Calculated properties

Calculations on WRh [P-6m2] with LDA yield an elastic constant C<sub>13</sub> of 214.1 GPa, an elastic constant C<sub>33</sub> of 605.3 GPa, an elastic constant C<sub>44</sub> of 149.3 GPa, a Poisson's ratio from the Hill-averaged bulk and shear moduli of 0.337, a longitudinal wave speed c<sub>L</sub> in a polycrystal of 5.454 km/s and a speed of sound (shear waves, polycrystal) of 2.706 km/s.
With PBE, we obtain for Cr4MoCAs4 [P3m1] a density of states within about 0.2 eV of the Fermi energy of 0.714 states/eV per atom.